DFT results

| formula | symmetry | theory | remark | enthalpy of formation [eV atom⁻¹] |
|---|---|---|---|---|
| Ga₃Co₂Nb₃ | P-62m, #189 | PET-OMat-S (machine-learned potential) | - | -0.23 |
| Al₃Pt₂Ir | Cmmm, #65 | r2SCAN+rVV10 | - | -0.95 |
| NbRh3Ge2 | P4/mmm | MS-PBEl | - | -0.48 |
| VMg₃O₄ | P2/c, #13 | optB88-vdW | doubtful: it includes the strain energy of another functional's geometry | -2.81 |
| Hf₄AsPTe₄ | C2/m, #12 | rev-vdW-DF2 | doubtful: it includes the strain energy of another functional's geometry | -0.98 |
| NbScP₂ | R3m, #160 | DFT-r2SCAN | - | -1.35 |
| In₂ScS₄Br | C2/m, #12 | PET-MAD-S 1.6 (machine-learned potential) | - | -1.10 |
| LaBi4AgS8 | R3m | DFT-PBEsol | - | -0.63 |
| Al₆VTi | P4/mmm, #123 | DFT (LDA) | - | -0.35 |
| Mn3Cu | Pm-3m | DFT-PBEsol | - | 0.21 |
| LaPtGe₂Al | I4mm, #107 | AM05 | - | -0.82 |
| Pd2PtAl | P4/mmm | PET-OMat-S (machine-learned potential) | - | -0.58 |
| Ni₃La₂Ge | R-3m, #166 | PET-OMat-S (machine-learned potential) | - | -0.39 |
| LaLuNSeF | C2/m | r2SCAN+SOC | - | -2.59 |
| BaCF | C2/m, #12 | DFT-r2SCAN | - | -2.17 |
| Al₂GaP₃ | P31m, #157 | DFT (LDA) | doubtful: it includes the strain energy of another functional's geometry | -0.53 |
| BaGe2 | R-3m | optPBE-vdW | - | -0.47 |
| TaGa₂AsO₈ | Cmmm, #65 | DFT (LDA) | doubtful: it includes the strain energy of another functional's geometry | -2.23 |
| CdNaRbF₆ | P312, #149 | DFT-PBEsol | doubtful: a missing or small moment may come from starting with too little spin, or none | -1.86 |
| ordered Mo₀.₅W₀.₅Si₂ | Cmmm, #65 | optB86b-vdW | - | -0.40 |
| ordered TiS₀.₅Se₀.₅Te | P3m1, #156 | rMS-RPBEl | doubtful: it includes the strain energy of another functional's geometry | -0.96 |
| Sr₄PBiO | I4mm, #107 | LAK | doubtful: it includes the strain energy of another functional's geometry | -1.65 |
| BaSrAu4Ag2Zn4 | C2/m | DFT (LDA) | doubtful: it includes the strain energy of another functional's geometry | -0.38 |
| Sn3PtS3Se5 | P3m1 | DFT (LDA) | doubtful: it includes the strain energy of another functional's geometry | -0.42 |